- SrMg3La2 (P4/mmm), (110) surface, 8.4 Å film: GGA-PBEsol E_vac − E_F 3.2 eV
- Ti₂AgCu₃ (11-20) (P3m1), 5.4 Å thick film: HSE E_vac − E_F 3.5 eV
- Sc₆Rh₅Ge (001) (Immm), 13.7 Å thick film: HSE E_vac − E_F 3.8 eV
- Y₂RhGa₃ (10-10) (P6₃/mmc), 9.4 Å thick film: vdW-DF-C09 E_vac − E_F 2.7 eV
- Zr₂MoAu (110) (P4/mmm), 7.2 Å thick film: GGA-PBEsol E_vac − E_F 4.2 eV
- TiMo₆ (100) (Fmmm), 7.8 Å thick film: GGA-PBEsol E_vac − E_F 4.0 eV
- MgYPd₄Sn₂ (10-10) (R-3m), 6.7 Å thick film: LDA E_vac − E_F 4.1 eV
- MgPtIn, film with its surfaces parallel to the (110) planes, around 11 Å in thickness: WC E_vac − E_F 4.1 eV
- Mg₄Bi₂N (100) (I4/mmm), 4.3 Å thick film: GGA-PBEsol (remark: doubtful) E_vac − E_F 4.2 eV
- inverse Heusler Fe₂CoSi (110), 3.9 Å thick film: BEEF-vdW E_vac − E_F 5.0 eV
- LaAgCu (110) (C2/m), 7.7 Å thick film: GGA-PBEsol E_vac − E_F 2.5 eV
- CoAg₂Cu (11-20) (R3m), 8.1 Å thick film: r2SCAN+rVV10 E_vac − E_F 4.2 eV
- GaSn2Sb (I-42d), (110) surface, 11.2 Å film: HSE E_vac − E_F 4.2 eV
- RhPtPd2Ga2, (110) film, about 7 Å thick (on the ordered crystal's own axes), with Al for the outermost Ga: HSE E_vac − E_F 4.6 eV
- Co₂Cu₅ (001) (C2/m), 7.6 Å thick film: HSE12s (remark: doubtful: the cells may be in different spin or electronic states, so their differences needn't come from the stated change) E_vac − E_F 4.0 eV
- Cr₂FeAl (110) (F-43m), 8.0 Å thick film: GGA-PBEsol (remark: doubtful) E_vac − E_F 4.8 eV
- Fe₃Ni₂ (001) (Pmna), 11.3 Å thick film: BEEF-vdW E_vac − E_F 4.8 eV
- MnCoNi₂ (100) (I4/mmm), 3.5 Å thick film: HSE E_vac − E_F 4.1 eV
- Sr₂NiH₅ (100) (I4mm), 10.3 Å thick film: optB88-vdW E_vac − E_F 1.9 eV
- SrIrSi (001) (P2₁3), 9.7 Å thick film: r²SCAN E_vac − E_F 2.1 eV
- PtNi₃ (100) (I4/mmm), 7.2 Å thick film: HSE (remark: doubtful: the cells may be in different spin or electronic states, so their differences needn't come from the stated change) E_vac − E_F 4.5 eV
- Ru₃Ga₂Al (100) (Cmmm), 8.4 Å thick film: GGA-PBEsol E_vac − E_F 4.8 eV
- Zn₂In₃ (100) (P4/mbm), 10.8 Å thick film: vdW-DF3-opt2 E_vac − E_F 4.3 eV
- Ti₃Te (111) (Pm-3m), 7.1 Å thick film: mBEEF E_vac − E_F 3.8 eV